Calculated properties

Crystal; Space group; System; Method; Remark; Result
Ti0.8Y0.2O1.9/InGaP2 interface; -; -; r2SCAN with hybrid band edges; "a learned potential made the glass; this method failed its lab check"; electron barrier height 0.705 eV
La2Pt3Ga5; Ibam; -; DFT (r2SCAN); -; EFG asymmetry (La) 0.44
sulphotsumoite (Bi3Te2S); -; electron carriers; r2SCAN + spin-orbit coupling; The undoped crystal's own electrons and holes change the coefficient by 10 μV/K or more up to 10²⁰ per cm³ at 300 K, up to 10²⁰ at 600 K and up to 10²¹ at 900 K, and the second set's often at heavier doping and lower temperature too. Those values, of which some even have their sign reversed, hang on the gap, and on giving electrons and holes the same relaxation time. r2SCAN usually makes a gap too narrow. HSE06 gives these bands a gap of 0.04 eV; "maximum power factor divided by relaxation time at 300 K 8.5 ×10¹⁰ W/(m K² s); maximum power factor divided by relaxation time at 600 K 11 ×10¹⁰ W/(m K² s); maximum power factor divided by relaxation time at 900 K 15 ×10¹⁰ W/(m K² s)"
Rh6IrAl; No. 123; 193Ir Mössbauer spectrum; DFT (r2SCAN); -; "Ir quadrupole splitting 0.02 mm/s; Vzz(Ir) 0.11 ×10²¹ V/m²; EFG asymmetry (Ir) 0.00"
SrAuInGa2; Imm2; -; DFT (r2SCAN); -; "Au quadrupolar coupling magnitude 155 MHz; maximum gold nuclear quadrupole resonance (NQR) frequency 77.5 MHz"
TiCoIr2; No. 123; -; r2SCAN + spin-orbit coupling; -; "magnetic anisotropy energy density 3.47 MJ/m³; E_MCA 1.2 meV per magnetic atom"
GdMoN3; No. 15; -; DFT (r2SCAN); -; "N rms displacement from equilibrium along a, ⟨u_a²⟩^(1/2), at 298 K 0.091 Å; b-axis RMS displacement of N at 298 K 0.094 Å; rms displacement of N along c at 298 K 0.089 Å"
CrNi5; No. 38; -; DFT (r2SCAN); -; "ρλ along the worst axis 13.7 ×10⁻¹⁶ Ω m²; spin polarization P of the electric current 6 %"